Computed values

| Formula | Case | Method | Shortest interfacial Ti-Cu bond, adsorbate Ti to substrate Cu [angstrom] | Shortest interfacial N-Cu bond, adsorbate N to substrate Cu [angstrom] | Maximum change in Ti–N bond length upon adsorption [angstrom] | Maximum change in C–N bond length upon adsorption [angstrom] | Maximum change in C–H bond length upon adsorption [angstrom] |
|---|---|---|---|---|---|---|---|
| Ti(NEtMe)4 adsorbed on bare Cu(111) | molecular adsorbate, areal density 0.67 nm⁻² | r2SCAN+rVV10 | 3.23 | 2.19 | 0.120 | 0.026 | -0.012 |